Calculations on splitting of chemisorbed AlH$_{3}$Cl into adsorbed AlH$_{2}$Cl and a hydrogen adatom on Al-terminated Al$_{3}$Ti(110) with optB88-vdW//rev-vdW-DF2 (remark: this method puts whole depositions too far uphill) yield an energy change of the surface reaction, each species adsorbed on its own of -0.10 eV.
With r2SCAN+rVV10//rev-vdW-DF2, we obtain for *Ti(NH)Br$_{2}$ → *TiNBr$_{2}$ + *H on the N/Ti-terminated TiN(100) facet (remark: this method puts whole depositions too far uphill) an energy change of the surface reaction, each species adsorbed on its own of 0.57 eV.
Calculations on the reaction Hthd → C11H19O2* + H* (by C-H scission; Hthd = 2,2,6,6-tetramethyl-3,5-heptanedione (enol)) on clean (110) facet of Mo (1.54 nm² cell) with RPBE//r2SCAN+rVV10 (remark: not checked against measurements) yield an adsorbed-product state energy with respect to the isolated reactants (with annealing of the surface) of 0.04 eV.
With rev-vdW-DF2//r2SCAN+rVV10, we obtain for the reaction O-H* + HfI4 → O-HfI3* + HI at a full inhibitor layer of acetic acid (bound by AcOH + OH* → C2H3O2* + H2O; 3.4 per nm²), less one molecule per cell, on amorphous SiO$_{2}$ with 4.1 OH/nm² (1.45 nm² cell) (remark: not checked against measurements; one patch of a glass that a learned potential made; the separated products may be too high; the slab has a lower form) a reaction energy from the separated reactants to the separated products of -0.74 eV.
Calculations on the reaction hfac* → CF2C(O)CHC(CF3)O* + F* on Al-terminated θ-CuAl2(001) (hfac: hexafluoroacetylacetonate) with rev-vdW-DF2 (remark: not checked against measurements; the surface itself rearranges) yield an energy change of the surface reaction, each species adsorbed on its own of -1.74 eV.
Calculations on the reaction CHCHC* → CCHC* + H* on Rh(111) precovered with 4.0 CH3C per nm² (1.01 nm² cell) with optB88-vdW//rev-vdW-DF2 (remark: not checked against measurements) yield an energy change of the surface reaction, each species adsorbed on its own of 0.16 eV.
Calculations on *CH$_{3}$CHNCH$_{3}$ → *CH$_{3}$CNCH$_{3}$ + *H on the Al/Ni-terminated NiAl(110) facet with rev-vdW-DF2 (remark: not checked against measurements) yield an energy change of the surface reaction, each species adsorbed on its own of -0.14 eV.
With optB88-vdW//rev-vdW-DF2, we obtain for CH$_{3}$NH$_{2}$* → CH$_{3}$* + NH$_{2}$* on Ni-terminated δ-Ni$_{2}$Si(100) (lattice parameters b < a < c) (remark: not checked against measurements) an energy change of the surface reaction, each species adsorbed on its own of -0.08 eV.
Calculations on the reaction CH3C(N)NC(CH2)O* + O* → CH3C(N)NC(CH)O* + OH* on Cu(111) with optB88-vdW//rev-vdW-DF2 (remark: not checked against measurements) yield an energy change of the surface reaction, each species adsorbed on its own of 0.31 eV.
With RPBE//rev-vdW-DF2, we obtain for the reaction NH* → H* + N* on W(110) (remark: not checked against measurements) an energy change of the surface reaction, each species adsorbed on its own of -0.24 eV.
With rev-vdW-DF2//r2SCAN+rVV10, we obtain for the reaction TiCl4 → TiCl3* + Cl* at a full inhibitor layer of acetylacetone (enol) (bound by Hacac → C5H7O2* + ½ H2; 2.5 per nm²) on clean (0001) facet of Ru (1.57 nm² cell) (remark: not checked against measurements; other bonds change too; the inhibitors move aside, over an unknown barrier) an energy change of reaction from isolated reactants to adsorbed products of -0.94 eV.
Calculations on the reaction Si-N + HF → Si-F + H-N of one molecule with one Si-N bond in a-Si$_{4}$O$_{5}$N$_{2}$ (at one 1.62 Å bond picked for a low transition state, with the attacked Si bonded to 3 N and 1 O, and the leaving N to 2 Si at an angle of 142° to the bond) with PBE0-D3(BJ) on r2SCAN+rVV10 geometries (remark: the same calculation in r2SCAN+rVV10 missed its lab check on reaction energies; a learned potential made the glass; the attacked bond doesn't fully break) yield an energy of reaction from the separated gas molecule and glass, negative when energetically favored of -1.91 eV.
Calculations on the elementary step *SiI$_{3}$ → *SiI$_{2}$ + *I on the Si/Ti-terminated (131) facet of TiSi$_{2}$ (C54 structure, a < b < c) with optB88-vdW//rev-vdW-DF2 (remark: not checked against measurements) yield an energy change of the surface reaction, each species adsorbed on its own of -0.44 eV.
Calculations on the reaction Al(N(CH3)3)* → Al* + N(CH3)3* on Al/Co-terminated CoAl(110) with optB88-vdW//rev-vdW-DF2 (remark: this method puts whole depositions too far uphill) yield an energy change of the surface reaction, each species adsorbed on its own of 0.48 eV.
With r2SCAN+rVV10//rev-vdW-DF2, we obtain for the reaction between adsorbed Rh(CH$_{3}$CH(CH$_{2}$)CH$_{3}$)(PF$_{3}$)$_{2}$ and adsorbed atomic hydrogen giving adsorbed Rh(PF$_{3}$)$_{2}$ and CH$_{3}$CH(CH$_{3}$)CH$_{3}$ on the (110) surface of RhAl terminated by aluminum and rhodium (remark: this method puts whole depositions too far uphill) an energy change of the surface reaction, each species adsorbed on its own of -0.79 eV.
Calculations on the etch step HCl(g) → Cl (on 2 Hf) + H (on 1 O) (HCl splitting its H-Cl bond, starting over Hf and O) on HfO$_{2}$(001) (monoclinic phase, bare surface) (1.06 nm² cell) with HSE06-D3(BJ)//r2SCAN+rVV10 (remark: not checked against measurements; the surface is metastable, as it has a lower form) yield a reaction energy with the separated reactants as the zero of energy of -2.38 eV.
With rev-vdW-DF2, we obtain for *CH$_{3}$NC → *CH$_{2}$NC + *H on the Al/Ir-terminated IrAl(110) facet (remark: not checked against measurements) an energy change of the surface reaction, each species adsorbed on its own of 0.29 eV.
Calculations on splitting of chemisorbed SiH$_{3}$Br into adsorbed SiH$_{2}$Br and a hydrogen adatom on Si-terminated Mo$_{3}$Si(110) with r2SCAN+rVV10//rev-vdW-DF2 (remark: not checked against measurements) yield an energy change of the surface reaction, each species adsorbed on its own of 0.28 eV.
Calculations on splitting of chemisorbed SiClI$_{3}$ into adsorbed SiClI$_{2}$ and an iodine adatom on Si-terminated CoSi$_{2}$(111) with RPBE//rev-vdW-DF2 (remark: not checked against measurements) yield an energy change of the surface reaction, each species adsorbed on its own of -1.01 eV.
With r2SCAN+rVV10, we obtain for the etch step *AlCl2 + HCl(g) → *AlCl2-Cl + H (on 1 O) (HCl splitting its H-Cl bond; once the site has reacted with 2 HCl) on clean α-Al$_{2}$O$_{3}$(0001) (1.37 nm² cell) (remark: not checked against measurements; other bonds change too) a reaction energy with the separated reactants as the zero of energy of -2.64 eV.
Calculations on H elimination from cyclo[CH$_{2}$CH$_{2}$CHCHCH]* on Ir(111) to give CpH* + H* with rev-vdW-DF2 (remark: not checked against measurements) yield an energy change of the surface reaction, each species adsorbed on its own of -0.51 eV.
Calculations on the reaction B-N + NH3 → B-NH2 + H-N of one molecule with one B-N bond in a-SiBCN containing 8 at.% H (Si$_{28}$B$_{24}$N$_{54}$C$_{8}$H$_{10}$ cell) (at one 1.44 Å bond picked as typical, with the attacked B bonded to 2 N and 1 C, and the leaving N to 2 B and 1 Si at angles of 98° and 129° to the bond) with rev-vdW-DF2 on r2SCAN+rVV10 geometries (remark: the same calculation in r2SCAN+rVV10 missed its lab check on reaction energies; the glass is a bond-switching model; this glass's gap and easiest reactions may be those of defects; the attacked bond doesn't fully break) yield an energy of reaction from the separated gas molecule and glass, negative when energetically favored of -0.36 eV.
With RPBE//rev-vdW-DF2, we obtain for the elementary step SiHCl$_{3}$* → SiCl$_{3}$* + H* on the Si-terminated (210) surface of TiSi (cell with b < c < a) (remark: not checked against measurements) an energy change of the surface reaction, each species adsorbed on its own of -0.35 eV.
Calculations on the reaction Si-O + NH3 → Si-NH2 + H-O of one molecule with one Si-O bond in FSG (SiOF) with 7 at.% F (modeled as Si$_{36}$F$_{8}$O$_{68}$) (at one 1.63 Å bond picked for a low transition state and for a low product, with the attacked Si bonded to 4 O, and the leaving O to 2 Si at an angle of 123° to the bond) with r2SCAN+rVV10 (remark: this method missed its lab check on reaction energies; the glass is a bond-switching model) yield an energy of reaction from the separated gas molecule and glass, negative when energetically favored of -0.07 eV.